DFT results

| Compound | Symmetry | Case | Functional | Result |
|---|---|---|---|---|
| LaTi6N9 | P-31m, #162 | H interstitial (H_i) | r²SCAN | ΔV_rel(H_i) 0.1 Å3; difference in total cell magnetic moment (with minus without one interstitial H atom) 0.00 Bohr magnetons |
| Tl2GeO3 | Cc | - | r²SCAN | V/N 19 Å^3/atom |
| MgWMoN4H2 | P3m1 | - | HSE06 | calculated smallest direct band-gap energy Eg,dir 2.28 eV; calculated band gap including spin-orbit coupling 1.41 eV |
| Nb5Ni6Sn6 | Cm, #8 | temperature: 1200 | PET-MAD | maximum minus minimum axial CTE (300–1200 K, uMLIP MD) 0.4 10⁻⁶/K |
| Cs2CuAsSe4 | I-4, #82 | - | HSE06 | calculated smallest direct band-gap energy Eg,dir 1.66 eV; calculated band gap including spin-orbit coupling 1.63 eV; density 4.60 g cm⁻³; decomposition energy ΔEd (compound minus competing phases) 20 meV per atom |
| GeTeSe | I212121, #24 | - | r2SCAN+rVV10 | V/N 31 Å^3/atom |
| Ti26IrN27 | Fm-3m, #225 | NM calculation | r²SCAN | V/N 10 Å^3/atom |
| Tm2InSi2 | P4/mbm | - | r²SCAN | density 8.16 g cm⁻³; decomposition energy ΔEd (compound minus competing phases) 16 meV per atom; density of states at the Fermi level 0.29 per eV per atom |
| Ni3GaSi5(101) slab | Imm2, #44 | sites: 2 | RPA, on RPBE's structures | RPA adsorption energy of H -0.01 eV; E_ads^RPA(CO) 0.32 eV; RPA relative adsorption energy Ead(H) − Ead(CO) -0.33 eV |
| Ca2MoRe2O12 | C2/c, #15 | - | r²SCAN | V/N 14 Å^3/atom |
| sulvanite Cu3NbS4 | - | - | DD-RSH-CAM with spin-orbit coupling | calculated bandgap energy 3.1 eV |
| Pb3O2(OH)2·H2O | P42/nmc | - | r2SCAN, over all directions | electron band mass 0.60 m_0 |
| Cs7SbTe2 | P2/m, #10 | - | HSE06 | calculated bandgap energy 0.9 eV |
| Bi2O2(SO4) | C2/c, #15 | - | r²SCAN | shear modulus μ 40 GPa; Young's modulus 106 GPa |
| Zn2SiSe4 | I-4, #82 | - | r2SCAN+rVV10 | V/N 23 Å^3/atom |
| Hf21Te8Se6 | Imm2, #44 | - | r2SCAN+rVV10 | shear modulus μ 46 GPa; Young's modulus 110 GPa |
| Li4Cr5F30 | P-1 | (10-1) surface | r2SCAN+U+rVV10 | surface energy σ 0.3 J/m2 |
| RbBaSbO4 | P212121, #19 | - | r²SCAN | E_f -2.1 eV/atom |
| VReFeSi | F-43m | - | HSE06 | calculated bandgap energy 0.5 eV |
| Rb6Cu3MnTa2Se4S8 | Fddd, #70 | - | HSE06 | calculated bandgap energy 0.0 eV |
| La6Ac2O10NF | P2/m, #10 | - | r²SCAN | net magnetization 0.0 Bohr magnetons per atom |
| Sr4As2O | I4/mmm, #139 | - | r²SCAN | shear modulus μ 36 GPa; Young's modulus 87 GPa |
| Cu3VTe4 | P-43m, #215 | - | r2SCANh | V/N 26 Å^3/atom |
| LaAlS3 | Pna21, #33 | - | r2SCAN+rVV10 | V/N 23 Å^3/atom |